1. In5C3N in P63mc, +0.75% biaxial strain in the (10-10) plane: r2SCAN strain energy 0.913 meV/atom, mean in-plane stress σ∥ (positive = tensile) 1.324 GPa
2. Ta7Co6 in #166: PBEsol DOS within ~0.4 eV of EF 1.043 states/eV per atom